Simulation summary

When PbSi4C (Imm2, no. 44) (uniaxial ε_[010] = -3.6%, ε_⊥ = 0) is calculated with GGA-PBEsol, the mean density of states in a window of roughly ±0.2 eV centred on E_F is 0.277 states/eV per atom and the uniaxial stress (+ tensile, − compressive) is -6.436 GPa.
When NbW3 (P42/mmc) is calculated with HSE, the mean density of states in a window of roughly ±0.2 eV centred on E_F is 0.518 states/eV per atom, the G_Hill is 103.8 GPa, the Hill-averaged Young's modulus is 278.1 GPa, the c11 is 560.5 GPa, the c12 is 149.1 GPa and the c13 is 164.5 GPa.
We ran HSE12 on CaMg2Pt3 (P4/mmm, no. 123) (same cell size and shape as CaMg2Au3) and found that its mean density of states in a window of roughly ±0.2 eV centred on E_F is 0.282 states/eV per atom.
When Zr4Si2CN (P-3m1) (-0.75% biaxial strain in the (0001) plane) is calculated with MS0, the mean density of states in a window of roughly ±0.2 eV centred on E_F is 0.330 states/eV per atom, the strain-induced change in total energy is 1.616 meV atom⁻¹ and the average in-plane normal stress (+ tensile, − compressive) is -2.029 GPa.
We ran r²SCAN on ScMg2Sb (P4/mmm, no. 123) and found that its mean density of states in a window of roughly ±0.2 eV centred on E_F is 0.579 states/eV per atom, its Fermi-surface average of v_F is 5.524 10⁵ m/s, its polarization-averaged intraband plasma energy is 5.334 eV, its ab-plane unscreened plasma frequency is 5.550 eV, its Drude plasma energy ħω_p along the c axis is 4.873 eV and its bulk resistivity × MFP, directional mean is 11.85 10⁻¹⁶ Ω m².
We ran DFT-LDA on TaNi2Si2 (I4/mmm, no. 139) (same cell size and shape as HfNi2Si2) and found that its mean density of states in a window of roughly ±0.2 eV centred on E_F is 0.443 states/eV per atom.
We ran r²SCAN on W6PtAl (Pm-3, no. 200) (same cell size and shape as Nb6PtAl) and found that its mean density of states in a window of roughly ±0.2 eV centred on E_F is 0.458 states/eV per atom.
When ordered Al0.8Ga0.2 (I4/m, no. 87) is calculated with TPSS, the mean density of states in a window of roughly ±0.2 eV centred on E_F is 0.393 states/eV per atom.
When ScHfMo4 (F-43m, no. 216) is calculated with GGA-PBEsol, the mean density of states in a window of roughly ±0.2 eV centred on E_F is 0.734 states/eV per atom, the G_Hill is 63.56 GPa, the Hill-averaged Young's modulus is 171.7 GPa, the c11 is 260.1 GPa, the c12 is 157.5 GPa and the c44 is 73.37 GPa.
When In3AlBi4 (R3m) is calculated with OFR2, the mean density of states in a window of roughly ±0.2 eV centred on E_F is 0.057 states/eV per atom.
We ran HSEsol on Y3AgAl3Si2 (P-62m, no. 189) (remark: doubtful) and found that its mean density of states in a window of roughly ±0.2 eV centred on E_F is 0.406 states/eV per atom.
We ran r²SCAN on MoZn3Ga3 (R-3m, no. 166) and found that its mean density of states in a window of roughly ±0.2 eV centred on E_F is 0.398 states/eV per atom.